DFT results

With r²SCAN, we obtain for fluorine on the oxygen site (F_O) (2-fold site) in Ruddlesden-Popper Ba2PbO4 (No. 139) (25% F doping) (remark: doubtful) a net spin moment of the cell of 0.167 μB and a largest spin moment on one atom of 0.044 μB.
With r2SCAN+D3(BJ)-ATM, we obtain for S substituting for Br in a sheet of AuBr (1 in 18) (remark: doubtful: the moment doesn't fit the electron count, so bands are partly filled on this k-mesh) a net spin moment of the cell of 0.516 μB and a largest spin moment on one atom of 0.184 μB.
Calculations on mercury on the lithium site (Hg_Li) in LiF (No. 139) ((001)-oriented, in-plane biaxial strain of +0.5%, 1 of 16 sites doped) with PBEsol+D3(BJ) yield a net spin moment of the cell of 0.999 μB and a largest spin moment on one atom of 0.407 μB.
Calculations on silver on the silicon site (Ag_Si) (site 2 of 2) in ordered Ge0.25Si0.75O2 (No. 65) (1 out of 6) with GGA-PBE (remark: doubtful) yield a net spin moment of the cell of 0.499 μB and a largest spin moment on one atom of 0.175 μB.
Calculations on a neutral H interstitial in Si3Ge2Sn (P3m1) (24-atom cell) with optB86b-vdW (remark: doubtful) yield a net spin moment of the cell of 0.209 μB and a largest spin moment on one atom of 0.019 μB.
Calculations on bismuth on the silicon site (Bi_Si) in ordered Ge1.5Si1.5N4 (No. 146) (1 out of 6) with PBE0 (remark: doubtful) yield a net spin moment of the cell of 0.500 μB and a largest spin moment on one atom of 0.115 μB.
Calculations on a neutral native cesium interstitial (Cs_i) in CsGaS2-mC16 (supercell size: 32 atoms) with DFT-LDA yield a net spin moment of the cell of 0.983 μB and a largest spin moment on one atom of 0.423 μB.
Calculations on nitrogen on the oxygen site (N_O) in alpha-quartz SiO2 (16.7% N doping) with DFT-LDA yield a net spin moment of the cell of 1 μB and a largest spin moment on one atom of 0.504 μB.
With GGA-PBE, we obtain for neutral interstitial hydrogen (H_i) in LaCuOTe (No. 129) (supercell size: 32 atoms) a net spin moment of the cell of 1 μB and a largest spin moment on one atom of 0.143 μB.
Calculations on a neutral Y vacancy in Y2ScAlO6 (R-3) (40-atom cell) with vdW-DF-cx yield a net spin moment of the cell of 3 μB and a largest spin moment on one atom of 0.534 μB.
Calculations on phosphorus on the oxygen site (P_O) in HCaOCl (No. 186) (25% P doping) with rSCAN (remark: doubtful: the moment doesn't fit the electron count, so bands are partly filled on this k-mesh) yield a net spin moment of the cell of 0.844 μB and a largest spin moment on one atom of 0.086 μB.
With GGA-PBEsol, we obtain for a neutral Sb vacancy in PbSb2O3S3 (Cm) (27-atom cell) a net spin moment of the cell of 1 μB and a largest spin moment on one atom of 0.217 μB.